We ran HSE on Cs2NaAs (P63/mmc) and found that its theoretical least direct gap is 1.00 eV and its theoretical band gap with spin-orbit coupling is 0.94 eV. We ran GW (G0W0 from r2SCAN) on BaAs2P (C2/m) and found that its theoretical least direct gap is 1.62 eV, its quasiparticle weight at valence top is 0.76, its quasiparticle weight at conduction bottom is 0.78, its theoretical band gap with spin-orbit coupling is 1.10 eV and its theoretical least direct gap with spin-orbit coupling is 1.57 eV. We ran r2SCAN+U on SrMgV(PO4)2 (P-1) and found that its theoretical least direct gap is 2.87 eV. When C10H12N6O2 (P21/c) is calculated with HSE, the theoretical least direct gap is 4.76 eV and the theoretical band gap with spin-orbit coupling is 4.36 eV. When CsWF6 (C2/c) is calculated with HSE, the theoretical least direct gap is 2.16 eV. We ran HSE on CsUH2Cl8 (P-1) and found that its theoretical least direct gap is 3.81 eV. When Cs2SnP2 (Ibam) is calculated with HSE, the theoretical least direct gap is 2.42 eV, the theoretical band gap with spin-orbit coupling is 2.09 eV and the theoretical least direct gap with spin-orbit coupling is 2.42 eV. We ran r²SCAN on BaSr(CN2)Br2 (Cm) and found that its theoretical least direct gap is 4.64 eV. When RbNaGeF6 (P312) is calculated with HSE, the theoretical least direct gap is 8.54 eV and the theoretical band gap with spin-orbit coupling is 8.49 eV. When CsCuZrTe2S (Cmcm) is calculated with HSE, the theoretical least direct gap is 0.44 eV, the theoretical band gap with spin-orbit coupling is 0.32 eV and the theoretical least direct gap with spin-orbit coupling is 0.32 eV. We ran HSE on Na2CaOsO6 (P21/c) and found that its theoretical least direct gap is 2.32 eV, its theoretical band gap with spin-orbit coupling is 2.15 eV and its theoretical least direct gap with spin-orbit coupling is 2.24 eV. We ran HSE on Cs3RbCr2O8 (P-3m1) and found that its theoretical least direct gap is 4.61 eV and its theoretical band gap with spin-orbit coupling is 4.56 eV. We ran r2SCAN+rVV10 on Cs2ThBr4Cl2 (C2/m) and found that its theoretical least direct gap is 4.58 eV and its theoretical band gap with spin-orbit coupling is 4.47 eV. When Li2Y2US6 (C2/m) is calculated with r²SCAN, the theoretical least direct gap is 0.96 eV and the theoretical band gap with spin-orbit coupling is 0.80 eV. When farringtonite-type Co3(PO4)2 (P21/c) is calculated with HSE, the theoretical least direct gap is 4.74 eV. We ran HSE on CsCuVCl6 (C2) and found that its theoretical least direct gap is 2.60 eV. We ran HSE on TlMnNpSe3 (P21/m) and found that its theoretical least direct gap is 1.77 eV. When Li4MnHfO6 (C2) is calculated with HSE, the theoretical least direct gap is 4.32 eV and the theoretical band gap with spin-orbit coupling is 4.02 eV. We ran HSE on MgTa2N4 (Cmcm) and found that its theoretical least direct gap is 1.86 eV, its theoretical band gap with spin-orbit coupling is 1.29 eV and its theoretical least direct gap with spin-orbit coupling is 1.85 eV. When CuPO4 (I-4) is calculated with r²SCAN, the theoretical least direct gap is 1.03 eV. When KCoBr2F (P21/m) is calculated with HSE, the theoretical least direct gap is 4.16 eV. When VAs2O7 (P21) is calculated with HSE, the theoretical least direct gap is 3.09 eV. When NbH10C4OS2Cl3 (P1) is calculated with HSE, the theoretical least direct gap is 3.24 eV and the theoretical band gap with spin-orbit coupling is 3.16 eV. When cubic antiperovskite K3OI is calculated with HSE, the theoretical least direct gap is 2.37 eV, the theoretical band gap with spin-orbit coupling is 2.36 eV and the theoretical least direct gap with spin-orbit coupling is 2.36 eV.